Calculated properties

Task: estimate the PBEsol result for Ti2InC MAX phase (under 3 GPa pressure).
Answer: lowest optical phonon frequency at Γ (imaginary shown as negative) 70.23 1/cm

Q: What does PBE+U give for Eu4PdIn12 (space group Im-3m)?
A: The E_form is -0.40 eV/atom.

Q: What does PBEsol give for LiMnPO4 (space group P-42c)?
A: The volumetric mass density is 2.982 g/cm3, the average nearest-neighbor distance is 1.686 Å, the lattice parameter along the a axis is 4.834 Å and the lattice parameter c is 7.474 Å.
In the lab, LiMnPO4 (lithiophilite, Pnma) shows a density of 3.34 g/cm³ (specific gravity).

Task: estimate the rev-vdW-DF2 result for PbZrO3 (space group P4mm) (on the lattice of PbTiO3).
Answer: average nearest-neighbor distance 2.079 Å and d_avg (Zr site to first-shell neighbours) 1.948 Å

Q: What does PBEsol give for Zr4SiC (space group Imma)?
A: The D(E) averaged from about 0.4 eV below to about 0.4 eV above E_F is 0.655 states/eV per atom.

Task: estimate the SevenNet-l3i5 (machine-learned potential) result for MgScLuO4 (space group I4mm).
Answer: E_form -2.95 eV/atom

Task: estimate the PBE result for PdPtGe (space group Pm) (biaxial ε_∥ = -0.8%, (010) plane).
Answer: D(E) averaged from about 0.2 eV below to about 0.2 eV above E_F 0.240 states/eV per atom, E(ε) − E(0) 0.538 meV/atom and mean biaxial stress (tension positive) -0.740 GPa

Q: What does PBE give for Pd6GeSi2 (space group P-6) (biaxial ε_∥ = +3%, (0001) plane)?
A: The volume is 14.9 Å³ per atom.